According to transition-state theory on RPBE with PBEsol's prefactor, a single Pd atom adsorbed at the B step edge (triangular microfacet) of Pt(111) (remark: the same calculation in r2SCAN+rVV10 missed its lab check on barriers; the program warned about an electronic state) has a Γ_hop per path on the terrace at 25 °C of 2.1e+09 s⁻¹, a Γ_hop per path on the terrace at 100 °C of 8.5e+09 s⁻¹, a Γ_hop per path on the terrace at 250 °C of 4.1e+10 s⁻¹ and a Γ_hop per path on the terrace at 400 °C of 9.8e+10 s⁻¹.

At the transition-state theory on r2SCAN+rVV10 level, a single Mg atom adsorbed at the B step edge (triangular microfacet) of Au(111) (remark: this method missed its lab check on barriers) shows a Γ_hop per path on the terrace at 25 °C of 3.5e+10 s⁻¹ and a Γ_hop per path on the terrace at 100 °C of 7.8e+10 s⁻¹.

According to transition-state theory on PBEsol, a single Al adatom at an A step (with a square microfacet) of Pd(111) (remark: the same calculation in r2SCAN+rVV10 missed its lab check on barriers; the adatom is metastable, as it's lower once it enters or rearranges the surface) has a Γ_hop per path on the terrace at 25 °C of 7.4e+09 s⁻¹, a Γ_hop per path on the terrace at 100 °C of 2.6e+10 s⁻¹ and a Γ_hop per path on the terrace at 250 °C of 1.1e+11 s⁻¹.

At the transition-state theory on PBEsol level, a single Fe adatom at a square-microfacet (A-type) step on the Rh(111) surface (remark: the same calculation in r2SCAN+rVV10 missed its lab check on barriers) shows a Γ_hop per path on the terrace at 25 °C of 6.6e+08 s⁻¹, a Γ_hop per path on the terrace at 100 °C of 3.6e+09 s⁻¹, a Γ_hop per path on the terrace at 250 °C of 2.4e+10 s⁻¹ and a Γ_hop per path on the terrace at 400 °C of 7e+10 s⁻¹.

According to transition-state theory on RPBE with r2SCAN+rVV10's prefactor, a single Ir atom adsorbed at the B step edge (triangular microfacet) of Ag(111) (remark: the same calculation in r2SCAN+rVV10 missed its lab check on barriers; the adatom is metastable, as it's lower once it enters or rearranges the surface; functionals disagree on its spin; only a scale, as the barrier is under 3 kT) has a Γ_hop per path on the terrace at 100 °C of 6.7e+10 s⁻¹, a Γ_hop per path on the terrace at 250 °C of 1.5e+11 s⁻¹ and a Γ_hop per path on the terrace at 400 °C of 2.4e+11 s⁻¹.